HSE06 predicts that a neutral Bi-on-Sc antisite in Sc2IrBiO8 (space group Cmmm) (24-atom cell) (remark: not the ground state; doubtful: the moment doesn't fit the electron count, so bands are partly filled on this k-mesh) has a calculated largest gap near EF of 0.490 eV, a calculated gap between the highest occupied and lowest unoccupied levels of 0.000 eV, a net spin magnetic moment per cell of 3 μ_B and a largest local spin magnetic moment μ_spin of 1.201 μ_B.
OFR2 predicts that cubic Ca2Rh (space group No. 225) has a D(E) averaged from about 0.4 eV below to about 0.4 eV above EF of 0.613 states/eV per atom.
optB86b-vdW predicts that a (010) slab of lithium azide (LiN3) (slab thickness = 6.6 Å) has an IP of 6.16 eV.
r2SCAN predicts that monoclinic Hf3Ti5Si8 (space group No. 6) has an a of 6.663 Å, a length of lattice vector b of 3.685 Å and a lattice constant c of 10.16 Å.
GFN1-xTB (tight binding) predicts that rhenium on the titanium site in tistarite (titanium sesquioxide) (1 of 16 replaced) has a D(E) averaged from about 0.4 eV below to about 0.4 eV above EF of 1.462 states/eV per atom.
r2SCAN predicts that rhombohedral BaMgSeSO8 (space group No. 146) has a polycrystalline shear wave velocity of 2.898 km/s and a Debye temperature from elastic wave velocities of 404.8 K.
r2SCAN gives Nb substituting for Mg in AlB2-type MgB2 (space group P6/mmm) (25% Nb) a D(E) averaged from about 0.4 eV below to about 0.4 eV above EF of 0.263 states/eV per atom.
r2SCAN0 predicts that cubic BeZn3Se4 (space group No. 215) has a calculated largest gap near EF of 4.021 eV and a calculated gap between the highest occupied and lowest unoccupied levels of 4.021 eV.
PBEsol gives a neutral arsenic antisite on the yttrium site in tetragonal YZrAs (space group No. 139) (vs. pure elements, 30 atoms/cell) a ΔEf of 2.79 eV.
HSE06 predicts that tetragonal Co2NiB(100) (space group No. 82) (slab thickness = 8.4 Å) (remark: doubtful: it includes the strain energy of another functional's geometry) has a surface energy per unit area of 2.06 J m⁻².
MACE-MPA-0 (machine-learned potential) predicts that hafnium on the scandium site in orthorhombic Y3ScO6 (space group No. 36) (1 of 4 replaced) has a substitutional energy of 0.12 eV.
HSE06 predicts that tetragonal Cs2PdHgCl6(100) (space group No. 139) (slab thickness = 14.8 Å) has an IP of 7.03 eV.
r2SCAN+rVV10 predicts that trigonal CdZn2Se2Te(11-20) (space group No. 156) (slab thickness = 8.4 Å) has an electron affinity of 3.76 eV.
AM05+SOC predicts that antimony on the iron site in L12 FePd3 (space group No. 221) (x_Sb = 25%) has a D(E) averaged from about 0.4 eV below to about 0.4 eV above EF of 1.000 states/eV per atom, a net spin magnetic moment per cell of 12.7 μ_B, a largest local spin magnetic moment μ_spin of 3.269 μ_B and a highest atom-resolved orbital moment mL in absolute value of 0.080 μ_B.
r2SCAN predicts that silver on the palladium site (14-fold site) in tetragonal Mg2Pd5P2 (space group No. 123) (1 of 20 replaced) has a substitutional energy of 0.70 eV.
PBEsol gives antimony on the titanium site in cubic Laves phase TiCo2 (1 of 16 replaced) (remark: doubtful) a net spin magnetic moment per cell of 3.901 μ_B and a largest local spin magnetic moment μ_spin of 0.177 μ_B.
PBEsol predicts that nickel on the cobalt site in hexagonal CoWP2 (space group No. 194) (1 of 8 replaced) has a D(E) averaged from about 0.4 eV below to about 0.4 eV above EF of 0.385 states/eV per atom.
HSE06 predicts that monoclinic CoPt2Ni3(010) (space group No. 8) (slab thickness = 6.6 Å) (remark: doubtful) has a spin polarisation in the vicinity of the Fermi level of -10.71 %.
r2SCAN gives rhombohedral CaScBi2(10-10) (space group No. 166) (slab thickness = 12.2 Å) (remark: doubtful) a D(E) averaged from about 0.2 eV below to about 0.2 eV above EF of 0.265 states/eV per atom.
r2SCAN gives lithium on the sodium site (next to 4 As, 5 Na and 3 Tl) in monoclinic Na2TlAs (space group No. 11) (1 of 24 replaced) an a of 6.362 Å, a length of lattice vector b of 4.488 Å, a lattice constant c of 7.865 Å, a doped-site bond distance d_avg, averaged over the 12 nearest neighbours of 3.254 Å and a relative change in volume per atom of -0.788 %.
LAK gives tetragonal MgPt5P (space group No. 123) a D(E) averaged from about 0.4 eV below to about 0.4 eV above EF of 0.380 states/eV per atom.
PBEsol gives orthorhombic YIrZn(100) (space group No. 63) (slab thickness = 8.3 Å) a surface energy per unit area of 1.56 J m⁻².
LDA gives a two-dimensional structure of monoclinic InGa3Se4 (space group No. 8) (1-layer-thick film) (remark: doubtful) an electron affinity of 4.35 eV.
MACE-MPA-0+D3(BJ) (machine-learned potential) predicts that rhombohedral MgHg3ZnTe5 (space group No. 160) has a K0 of 41 GPa.
rVV10 predicts that nickel on the iron site in tetragonal MnFe2Co9 (space group No. 123) (x_Ni = 25%) has a D(E) averaged from about 0.4 eV below to about 0.4 eV above EF of 1.259 states/eV per atom, a spin polarisation in the vicinity of the Fermi level of -36.27 %, a net spin magnetic moment per cell of 40.43 μ_B and a largest local spin magnetic moment μ_spin of 2.612 μ_B.
PBEsol+SOC predicts that rhombohedral LiDySe2 (space group No. 166) has a D(E) averaged from about 0.2 eV below to about 0.2 eV above EF of 1.424 states/eV per atom, a largest local spin magnetic moment μ_spin of 4.648 μ_B and a highest atom-resolved orbital moment mL in absolute value of 3.008 μ_B.
r2SCAN gives orthorhombic Ti4Si2CdSb5 (space group No. 38) (middle impurity pair) a shortest Cd–Cd distance of 3.828 Å.
SevenNet-l3i5 (machine-learned potential) gives Hg substituting for Al (next to 1 Al and 4 Au) in Ba2Au2Al6Si3 (space group I4mm) (1 in 12) a substitutional energy of 0.76 eV.
HSE12 predicts that a (100)-cut slab of ScHfSn (~8 Å thick ({110} of the parent tetragonal lattice), outermost Sc replaced by Ti) has an E_vac − EF of 3.68 eV.
MACE-MPA-0 (machine-learned potential) predicts that selenium on the boron site in tetragonal Sc2TiRh5B2 (space group No. 127) (1 of 8 replaced) has a substitutional energy of 1.59 eV.
r2SCAN gives tetragonal Ca4Sn2N(001) (space group No. 141) (slab thickness = 7.2 Å) an average nearest-neighbour interatomic distance of 2.630 Å, a film thickness t from the outermost nuclear positions of 4.704 Å and a shortest nearest-neighbor distance of 2.352 Å.
HSE06 gives tetragonal LaRhNiGa2(100) (space group No. 129) (slab thickness = 8.5 Å) a calculated band gap of 0.00 eV.